Computed values

## tetragonal LaPtBN [P4/nmm]
DFT-PBEsol results
remark: without LO-TO splitting
highest optical phonon frequency at Γ: 1061 cm⁻¹